Calculated properties

crystal & space group & system & theory & remark & highest Γ-point phonon frequency [cm⁻¹] & expt. \\
\hline
Al3Pt & P4/mmm & - & PET-OMat-S (machine-learned potential) & without LO-TO splitting & 290 & - \\
sphalerite-type cadmium selenide & - & P = 8 GPa & PBEsol+D3(BJ) & without LO-TO splitting & 225 & CdSe (zincblende, F-43m) at ambient pressure: zone-centre TO phonon = 169 cm⁻¹ (300 K) \\